Calculated properties

When an O atom (bonded to 1 In, 1 Ga and 2 Zn at 1.88 to 2.32 Å) (the higher in coupling of 2 such) in non-crystalline In–Ga–Zn oxide with [In]:[Ga]:[Zn] = 1:2:1 (sample 5, generated by quenching, no defect introduced) is calculated with LAK on r²SCAN geometries (remark: such values missed their lab check; a learned potential made the glass), the ¹⁷O quadrupolar coupling constant C_Q is -1.89 MHz.
When an O atom (bonded to 2 Ga and 2 Zn at 1.89 to 2.21 Å) in amorphous oxide of Ga and Zn in the atomic ratio 1:2 (sample 7, generated by quenching, no defect introduced) is calculated with LAK on r²SCAN geometries (remark: such values missed their lab check; a learned potential made the glass), the ¹⁷O quadrupolar coupling constant C_Q is -3.06 MHz.
We ran HSE06 on r²SCAN geometries on an O atom (bonded to 1 In and 2 Ga; 3.91 Å from the defect) at an O vacancy with one H 5.5 Å away (charge +1; as H on metal; the missing O was bonded to 1 In and 2 Ga; the metals nearest to the vacant site are Ga at 1.8 Å, Ga at 2.1 Å, In at 2.3 Å, Ga at 2.8 Å and Ga at 3.3 Å) in non-crystalline In–Ga–Zn oxide with [In]:[Ga]:[Zn] = 2:3:1 (remark: such values missed their lab check; a learned potential made the glass) and found that its ¹⁷O quadrupolar coupling constant C_Q is 6.29 MHz.
We ran r²SCAN on an O atom (neighbours Ga at 1.86 Å (which has 4 O), Ga at 1.89 Å (4 O), Ga at 2.00 Å (4 O); 2.58 Å from the defect) at an O vacancy holding one H (charge +1; as H on metal; the missing O was bonded to 2 Ga and 1 Zn; nearest metals Ga at 1.7 Å, Zn at 1.8 Å, Ga at 3.0 Å, Zn at 3.3 Å and Ga at 3.5 Å) in amorphous oxide of Ga and Zn in the atomic ratio 2:1 (remark: such values missed their lab check; a learned potential made the glass) and found that its ¹⁷O quadrupolar coupling constant C_Q is 5.34 MHz and its quadrupolar asymmetry parameter ηQ is 0.12.
We ran r²SCAN on an O atom (bonded to 4 Zn; 2.58 Å from the defect) at interstitial H (charge +1; as a hydroxyl; nearest metals Zn at 2.2 Å, Ga at 2.3 Å, Zn at 2.4 Å, Zn at 2.6 Å and Ga at 2.6 Å) in amorphous Ga-Zn oxide (Ga:Zn = 1:1) (remark: such values missed their lab check; a learned potential made the glass; the sign means little, as η is near 1) and found that its ¹⁷O quadrupolar coupling constant C_Q is 2.06 MHz and its quadrupolar asymmetry parameter ηQ is 0.97.
We ran LAK on r²SCAN geometries on an O atom (bonded to 1 Ga and 2 Zn at 1.86 to 1.94 Å) in non-crystalline In–Ga–Zn oxide with [In]:[Ga]:[Zn] = 2:1:2 (sample 5, generated by quenching, no defect introduced) (remark: such values missed their lab check; a learned potential made the glass) and found that its ¹⁷O quadrupolar coupling constant C_Q is 3.74 MHz.
We ran r²SCAN with semicore states on an O atom (bonded to 3 In and 1 Ga at 1.89 to 2.48 Å) in amorphous oxide of In and Ga in the atomic ratio 2:1 (sample 6, generated by quenching, no defect introduced) (remark: such values missed their lab check; a learned potential made the glass) and found that its ¹⁷O quadrupolar coupling constant C_Q is -3.35 MHz.
We ran HSE06 on r²SCAN geometries on an O atom (bonded to 2 In and 2 Zn; 2.97 Å from the defect) at an O vacancy holding one H (charge -1; as H on metal; the missing O was bonded to 2 In and 2 Zn; nearest metals Zn at 1.8 Å, In at 2.3 Å, In at 2.4 Å, Zn at 2.7 Å and Zn at 3.6 Å) in amorphous oxide of In and Zn in the atomic ratio 1:5 (remark: such values missed their lab check; a learned potential made the glass; it may ionize in a larger cell; metals trap two of the electrons, and in HSE06 such forms are almost never as stable as charge +1) and found that its ¹⁷O quadrupolar coupling constant C_Q is 2.47 MHz.
When an O atom (bonded to 4 In at 2.09 to 2.28 Å) in non-crystalline In–Ga–Zn oxide with [In]:[Ga]:[Zn] = 10:1:1 (sample 7, generated by quenching, no defect introduced) is calculated with LAK on r²SCAN geometries (remark: such values missed their lab check; a learned potential made the glass), the ¹⁷O quadrupolar coupling constant C_Q is 2.19 MHz.
We ran r²SCAN on an O atom (bonded to 3 Zn; to 4 Zn without the defect; 3.34 Å from the defect) at an O vacancy with one H 3.4 Å away (charge -1; as H on metal; the missing O was bonded to 1 Ga and 2 Zn; the metals nearest to the vacant site are Zn at 1.6 Å, Zn at 1.7 Å, Zn at 2.1 Å, Zn at 2.2 Å and Zn at 3.3 Å) in non-crystalline In–Ga–Zn oxide with [In]:[Ga]:[Zn] = 1:1:4 (remark: such values missed their lab check; a learned potential made the glass; it may ionize in a larger cell; metals trap two of the electrons, and in HSE06 such forms are almost never as stable as charge +1; includes a lasting rearrangement of the glass) and found that its ¹⁷O quadrupolar coupling constant C_Q is 4.34 MHz and its quadrupolar asymmetry parameter ηQ is 0.54.
We ran HSE06 on r²SCAN geometries on an O atom (bonded to 1 In and 2 Ga; 3.09 Å from the defect) at an O vacancy holding one H (charge -1; as H on metal; the missing O was bonded to 2 In and 1 Ga; nearest metals In at 1.6 Å, Ga at 1.8 Å, In at 2.5 Å, Ga at 3.1 Å and Ga at 3.3 Å) in amorphous oxide of In and Ga in the atomic ratio 1:2 (remark: such values missed their lab check; a learned potential made the glass; metals trap two of the electrons, and in HSE06 such forms are almost never as stable as charge +1) and found that its ¹⁷O quadrupolar coupling constant C_Q is 4.65 MHz.
We ran r²SCAN on an O atom (bonded to 1 Ga and 2 Zn; 2.72 Å from the defect) at an O vacancy holding one H (charge -1; as H on metal; the missing O was bonded to 2 Ga and 1 Zn; nearest metals Ga at 1.4 Å, Ga at 1.6 Å, Zn at 1.7 Å, Zn at 3.2 Å and Zn at 3.3 Å) in amorphous oxide of Ga and Zn in the atomic ratio 1:5 (remark: such values missed their lab check; a learned potential made the glass; it may ionize in a larger cell; metals trap two of the electrons, and in HSE06 such forms are almost never as stable as charge +1; the sign means little, as η is near 1) and found that its ¹⁷O quadrupolar coupling constant C_Q is 4.38 MHz and its quadrupolar asymmetry parameter ηQ is 0.92.
We ran r²SCAN on an O atom (bonded to 1 In and 3 Zn; 2.94 Å from the defect) at an O vacancy holding one H (charge -1; as H on metal; the missing O was bonded to 3 In; nearest metals In at 2.1 Å, In at 2.2 Å, In at 2.3 Å, Zn at 3.1 Å and Zn at 3.2 Å) in amorphous In-Zn oxide (In:Zn = 1:1) (remark: such values missed their lab check; a learned potential made the glass; it may ionize in a larger cell; metals trap two of the electrons, and in HSE06 such forms are almost never as stable as charge +1; the sign means little, as η is near 1) and found that its ¹⁷O quadrupolar coupling constant C_Q is 1.56 MHz and its quadrupolar asymmetry parameter ηQ is 0.90.
When an O atom (bonded to 2 In and 1 Zn; 3.45 Å from the defect) at interstitial H (charge +1; as a hydroxyl; nearest metals In at 2.6 Å, Ga at 2.6 Å, In at 2.7 Å, In at 3.1 Å and In at 3.2 Å) in non-crystalline In–Ga–Zn oxide with [In]:[Ga]:[Zn] = 2:1:3 is calculated with LAK on r²SCAN geometries (remark: such values missed their lab check; a learned potential made the glass; includes a lasting rearrangement of the glass), the ¹⁷O quadrupolar coupling constant C_Q is 5.22 MHz.
We ran HSE06 on r²SCAN geometries on an O atom (bonded to 2 Ga and 1 Zn; 2.32 Å from the defect) at interstitial H (charge -1; as a hydroxyl; nearest metals Ga at 2.4 Å, Ga at 2.5 Å, Zn at 2.8 Å, Ga at 2.9 Å and Ga at 3.0 Å) in amorphous Ga-Zn oxide (Ga:Zn = 5:1) (remark: such values missed their lab check; a learned potential made the glass; metals trap two of the electrons; includes a lasting rearrangement of the glass) and found that its ¹⁷O quadrupolar coupling constant C_Q is 4.71 MHz.
We ran r²SCAN on an O atom (bonded to 4 Zn; 3.40 Å from the defect) at interstitial H (charge -1; as H on metal; nearest metals Zn at 1.6 Å, Zn at 1.7 Å, Zn at 2.9 Å, Zn at 3.1 Å and Zn at 3.2 Å) in non-crystalline In–Ga–Zn oxide with [In]:[Ga]:[Zn] = 1:3:6 (remark: such values missed their lab check; a learned potential made the glass; usually not the lowest form at this charge; includes a lasting rearrangement of the glass) and found that its ¹⁷O quadrupolar coupling constant C_Q is -2.44 MHz and its quadrupolar asymmetry parameter ηQ is 0.63.
We ran LAK on r²SCAN geometries on an O atom (bonded to 3 In; 3.56 Å from the defect) at an O vacancy (charge +2; the missing O was bonded to 1 In and 3 Zn; nearest metals Zn at 1.8 Å, Zn at 2.0 Å, In at 2.7 Å, Zn at 2.7 Å and In at 3.3 Å) in amorphous oxide of In and Zn in the atomic ratio 2:1 (remark: such values missed their lab check; a learned potential made the glass) and found that its ¹⁷O quadrupolar coupling constant C_Q is 4.01 MHz.
We ran r²SCAN on an O atom (bonded to 3 In and 1 Zn; 2.89 Å from the defect) at an O vacancy (charge +2; the missing O was bonded to 2 In and 2 Zn; nearest metals In at 2.1 Å, Zn at 2.2 Å, In at 2.6 Å, Zn at 2.8 Å and In at 3.4 Å) in non-crystalline In–Ga–Zn oxide with [In]:[Ga]:[Zn] = 5:1:3 (remark: such values missed their lab check; a learned potential made the glass) and found that its ¹⁷O quadrupolar coupling constant C_Q is -2.77 MHz and its quadrupolar asymmetry parameter ηQ is 0.46.
When an O atom (bonded to 3 Ga; 3.30 Å from the defect) at an O vacancy (charge +2; the missing O was bonded to 3 Ga; nearest metals Ga at 1.8 Å, Ga at 2.0 Å, Ga at 2.3 Å, Ga at 2.5 Å and Ga at 3.2 Å) in amorphous In-Ga oxide (In:Ga = 1:5) is calculated with LAK on r²SCAN geometries (remark: such values missed their lab check; a learned potential made the glass; includes a lasting rearrangement of the glass), the ¹⁷O quadrupolar coupling constant C_Q is 6.25 MHz.
When an O atom (bonded to 2 Ga and 1 Zn; 3.40 Å from the defect) at an O vacancy (charge 0; the missing O was bonded to 1 Ga and 2 Zn; nearest metals Zn at 1.5 Å, Ga at 1.7 Å, Zn at 1.9 Å, Ga at 3.2 Å and In at 3.6 Å) in non-crystalline In–Ga–Zn oxide with [In]:[Ga]:[Zn] = 1:4:1 is calculated with r²SCAN (remark: such values missed their lab check; a learned potential made the glass; includes a lasting rearrangement of the glass), the ¹⁷O quadrupolar coupling constant C_Q is 5.87 MHz and the quadrupolar asymmetry parameter ηQ is 0.76.
We ran LAK on r²SCAN geometries on an O atom (bonded to 3 In and 1 Zn at 2.07 to 2.19 Å) in amorphous oxide of In and Zn in the atomic ratio 5:1 (sample 4, generated by quenching, no defect introduced) (remark: such values missed their lab check; a learned potential made the glass) and found that its ¹⁷O quadrupolar coupling constant C_Q is 1.74 MHz.
When an O atom (bonded to 4 Zn; 2.70 Å from the defect) at interstitial H (charge +1; as a hydroxyl; nearest metals Zn at 2.4 Å, Zn at 2.5 Å, Zn at 2.7 Å, In at 2.8 Å and Zn at 3.0 Å) in amorphous oxide of In and Zn in the atomic ratio 1:3 is calculated with HSE06 on r²SCAN geometries (remark: such values missed their lab check; a learned potential made the glass; the sign means little, as η is near 1), the ¹⁷O quadrupolar coupling constant C_Q is -1.46 MHz.
We ran LAK on r²SCAN geometries on an O atom (bonded to 3 In and 1 Zn; 3.36 Å from the defect) at an O vacancy holding one H (charge -1; as H on metal; the missing O was bonded to 2 In and 2 Zn; nearest metals Zn at 1.9 Å, In at 2.2 Å, In at 2.3 Å, Zn at 2.3 Å and Zn at 3.0 Å) in non-crystalline In–Ga–Zn oxide with [In]:[Ga]:[Zn] = 3:1:1 (remark: such values missed their lab check; a learned potential made the glass; it may ionize in a larger cell; metals trap two of the electrons, and in HSE06 such forms are almost never as stable as charge +1) and found that its ¹⁷O quadrupolar coupling constant C_Q is 1.83 MHz.
We ran LAK on r²SCAN geometries on an O atom (bonded to 3 In; 2.54 Å from the defect) at an O vacancy with one H 2.5 Å away (charge -1; as H on metal; the missing O was bonded to 4 In; the metals nearest to the vacant site are In at 1.9 Å, In at 2.0 Å, In at 2.0 Å, In at 2.4 Å and In at 3.7 Å) in amorphous In-Ga-Zn oxide (In:Ga:Zn = 4:1:1) (remark: such values missed their lab check; a learned potential made the glass; the structure isn't a minimum in HSE06; it may ionize in a larger cell; metals trap two of the electrons, and in HSE06 such forms are almost never as stable as charge +1; includes a lasting rearrangement of the glass) and found that its ¹⁷O quadrupolar coupling constant C_Q is 5.13 MHz.
When an O atom (bonded to 1 In and 2 Ga; 3.56 Å from the defect) at interstitial H (charge +1; as a hydroxyl; nearest metals Ga at 2.4 Å, Ga at 2.4 Å, In at 2.8 Å, In at 2.9 Å and Ga at 3.0 Å) in amorphous oxide of In and Ga in the atomic ratio 1:1 is calculated with HSE06 on r²SCAN geometries (remark: such values missed their lab check; a learned potential made the glass; includes a lasting rearrangement of the glass), the ¹⁷O quadrupolar coupling constant C_Q is 5.84 MHz.
We ran LAK on r²SCAN geometries on an O atom (bonded to 1 In, 1 Ga and 1 Zn; 3.06 Å from the defect) at an O vacancy (charge 0; the missing O was bonded to 2 In and 1 Ga; nearest metals Ga at 1.4 Å, In at 2.0 Å, In at 2.0 Å, Ga at 3.1 Å and Zn at 3.1 Å) in a-InGaZnO4 at a low density of 4.75 g/cm³ (remark: such values missed their lab check; a learned potential made the glass) and found that its ¹⁷O quadrupolar coupling constant C_Q is 5.04 MHz.
We ran HSE06 on r²SCAN geometries on an O atom (bonded to 4 In; 2.85 Å from the defect) at interstitial H (charge -1; as a hydroxyl; nearest metals In at 2.4 Å, In at 2.5 Å, In at 2.7 Å, In at 2.9 Å and In at 2.9 Å) in amorphous form of In2O3 (remark: such values missed their lab check; a learned potential made the glass; it may ionize in a larger cell; metals trap two of the electrons, and in HSE06 such forms are almost never as stable as charge +1; includes a lasting rearrangement of the glass) and found that its ¹⁷O quadrupolar coupling constant C_Q is 2.44 MHz.
When an O atom (bonded to 2 In and 1 Ga; 2.84 Å from the defect) at an O vacancy holding two H (charge +2; as one H on metal and a hydroxyl; the missing O was bonded to 2 In and 2 Ga; nearest metals Ga at 1.7 Å, In at 2.3 Å, In at 2.4 Å, Ga at 2.6 Å and In at 3.5 Å) in non-crystalline In–Ga–Zn oxide with [In]:[Ga]:[Zn] = 3:2:1 is calculated with r²SCAN (remark: such values missed their lab check; a learned potential made the glass), the ¹⁷O quadrupolar coupling constant C_Q is 5.81 MHz and the quadrupolar asymmetry parameter ηQ is 0.64.
We ran LAK on r²SCAN geometries on an O atom (bonded to 4 In; 3.09 Å from the defect) at an O vacancy (charge 0; the missing O was bonded to 3 In and 1 Ga; nearest metals In at 1.8 Å, In at 2.0 Å, Ga at 2.1 Å, In at 2.7 Å and Ga at 3.7 Å) in amorphous oxide of In and Ga in the atomic ratio 3:1 (remark: such values missed their lab check; a learned potential made the glass; it may ionize in a larger cell) and found that its ¹⁷O quadrupolar coupling constant C_Q is -2.53 MHz.
When an O atom (bonded to 1 In and 2 Ga; 3.78 Å from the defect) at an O vacancy (charge +2; the missing O was bonded to 1 In, 2 Ga and 1 Zn; nearest metals In at 2.1 Å, Zn at 2.3 Å, Ga at 2.4 Å, Ga at 2.4 Å and In at 2.8 Å) in amorphous In-Ga-Zn oxide (In:Ga:Zn = 1:3:2) is calculated with LAK on r²SCAN geometries (remark: such values missed their lab check; a learned potential made the glass), the ¹⁷O quadrupolar coupling constant C_Q is 3.20 MHz.
We ran r²SCAN on an O atom (bonded to 2 In and 2 Zn; 3.70 Å from the defect) at interstitial H (charge -1; as H on metal; nearest metals Zn at 1.6 Å, In at 1.9 Å, Zn at 2.1 Å, Zn at 2.6 Å and Zn at 3.2 Å) in amorphous oxide of In and Zn in the atomic ratio 1:2 (remark: such values missed their lab check; a learned potential made the glass; usually not the lowest form at this charge) and found that its ¹⁷O quadrupolar coupling constant C_Q is 2.59 MHz and its quadrupolar asymmetry parameter ηQ is 0.47.
When an O atom (bonded to 2 In and 2 Zn; 3.87 Å from the defect) at an O vacancy holding one H (charge -1; as H on metal; the missing O was bonded to 1 Ga and 2 Zn; nearest metals Zn at 1.6 Å, Ga at 1.6 Å, Zn at 2.6 Å, Zn at 2.7 Å and Zn at 3.4 Å) in non-crystalline In–Ga–Zn oxide with [In]:[Ga]:[Zn] = 2:1:1 is calculated with r²SCAN (remark: such values missed their lab check; a learned potential made the glass; it may ionize in a larger cell; metals trap two of the electrons, and in HSE06 such forms are almost never as stable as charge +1), the ¹⁷O quadrupolar coupling constant C_Q is 2.01 MHz and the quadrupolar asymmetry parameter ηQ is 0.83.